When BaErB2O6 (R-3) is calculated with GGA-PBEsol, the formation energy per atom is -2.8 eV atom⁻¹.